First-principles data

Calculations on the (112̄0) surface plane of RaRhF₆ (R3̄m) (7.6 Å film) with DFT (PBEsol) yield a net magnetization of 0.12 μB/atom.

Calculations on the (110) surface of AlBiS2 (P2/c) (9.6 Å film) with WC yield an ionisation energy of 5.11 eV.

Calculations on the (110) surface plane of HfNbTi₃C₅ (I4mm) (6.6 Å film) with HSE06 hybrid DFT yield a DOS near E_F (about ±0.2 eV) of 0.131 states/eV per atom.

With DFT (PBEsol), we obtain for the (110) surface of TiPtCuAl (F-43m) (10.8 Å film) a γ_surf of 1.89 J/m².

With r2SCAN+rVV10, we obtain for the (010) surface plane of Pd₅Al₆ (C2/m) (12.6 Å film) a DOS near E_F (about ±0.2 eV) of 0.323 states/eV per atom.

Calculations on Na2TiF6 (P-31m) with DFT-LDA yield a single-crystal elastic constant C44 of 43.00 GPa, a highest Γ-point phonon frequency of the simulation cell of 617.4 cm⁻¹, a Poisson's ratio (Voigt–Reuss–Hill average) of 0.312, an isotropic aggregate V_P of 5.551 km/s, a S-wave velocity of the polycrystalline material of 2.903 km/s and a Debye temperature derived from elastic moduli of 422.6 K.

Calculations on a neutral Al antisite on the Sc site in Sc₃AgAl₃Ge₂ (P31m) (27-atom cell, from the pure elements) with DFT-LDA (remark: doubtful: it includes the strain energy of another functional's geometry) yield an energy of formation of 2.25 eV.

With PET-OMat-S (machine-learned potential), we obtain for neutral interstitial B in LaCr₆S₈ (R3̄) (30-atom cell, from the pure elements) an energy of formation of 1.98 eV.

Calculations on BiSbSi₃S₉ (P6₃) with DFT-LDA (remark: doubtful: it includes the strain energy of another functional's geometry) yield a mixing energy relative to Bi₂Si₃S₉ and Sb₂Si₃S₉ in the P63/m structure of 1.319 meV per atom.

With HISS, we obtain for La₂Ir₃CuP₄ (P4̄m2) a DOS near E_F (about ±0.4 eV) of 0.314 states/eV per atom.

With r2SCAN meta-GGA, we obtain for TiMoGe₄ (F222) a length of lattice vector a of 4.898 angstrom, a b of 8.695 angstrom, a lattice parameter c of 8.731 angstrom, a density of 7.759 g/cc, a mean nearest-neighbor separation of 2.590 angstrom and a mean nearest-neighbour (NN) distance of molybdenum for a coordination number of 10 of 2.770 angstrom.

With MS1, we obtain for the (001) surface of AgSbS2 (P2/c) (10.8 Å film) an ionisation energy of 5.46 eV.

With HISS, we obtain for a 2D sheet of ZrS₂I₂ an ionisation energy of 7.09 eV.

Calculations on a Ga atom occupying a Ge lattice site in Sr₂Pt₃Al₄Ge (P4̄m2) (1 in 4) with r2SCAN meta-GGA yield a length of lattice vector a of 4.380 angstrom, a lattice parameter c of 10.42 angstrom, an average of the 4 shortest interatomic distances from the doping site of 2.594 angstrom and a per-atom volume change ΔV/V_0 of 0.086 %.

Calculations on the (100) surface plane of K₃Na₂I₅ (Immm) (9.5 Å film) with HSE06 hybrid DFT yield a mean nearest-neighbor separation of 3.226 angstrom, a slab thickness between the outermost nuclei of 7.687 angstrom and a minimum distance between any two atoms of 3.013 angstrom.

With SOGGA, we obtain for Ga2Al2P3Sb (P3m1) a Voigt–Reuss–Hill shear modulus of 35.46 GPa, an E_VRH of 91.98 GPa, a single-crystal elastic constant C11 of 123.1 GPa, a single-crystal elastic constant C12 of 58.39 GPa and a single-crystal elastic constant C13 of 40.40 GPa.

Calculations on a Pd atom occupying a Si lattice site in beta-cristobalite SiO₂ (I4̄2d) (1 in 16) with HSE06 hybrid DFT yield a calculated max. energy gap near E_F of 2.894 eV, a calculated HOMO-LUMO gap of 2.538 eV, a net spin magnetisation per cell of 2 Bohr magnetons and a largest atomic spin magnetic moment of 0.842 Bohr magnetons. Experiment gives undoped SiO2 (hexagonal, P3121) a band gap of 8.9 eV (direct).

With TM, we obtain for CaIrNiP₂ (I4̄m2) a DOS near E_F (about ±0.2 eV) of 0.625 states/eV per atom.

Calculations on the (112̄0) surface plane of Cs₂K₂CdP₂ (R3̄m) (11.5 Å film) with r2SCAN meta-GGA yield a γ_surf of 0.26 J/m².

With HSE06 hybrid DFT, we obtain for the (100) surface plane of Ti₅Au₂Al (I4/mmm) (10.0 Å film) a DOS near E_F (about ±0.2 eV) of 0.604 states/eV per atom.

With r2SCAN+rVV10, we obtain for a Mn atom occupying an Al lattice site (site 4 of 4) in kyanite (Al₂SiO₅) (P1̄) (1 in 8) a net spin magnetisation per cell of 4 Bohr magnetons and a largest atomic spin magnetic moment of 3.436 Bohr magnetons.

With PET-OMat-S (machine-learned potential), we obtain for Nb₂Co₃Ge (P6₃/mmc) a mean atomic volume of 13.3 A^3/atom.

With MACE-MPA-0 (machine-learned potential), we obtain for a N atom occupying an O lattice site (3-fold site) in NaRuBi₂O₆ (R3) (1 in 18) a ΔE_sub of 3.70 eV.

Calculations on the (110) surface plane of TiVCoAl (F4̄3m) (10.5 Å film) with r2SCAN meta-GGA yield a calculated E_g of 0.00 eV.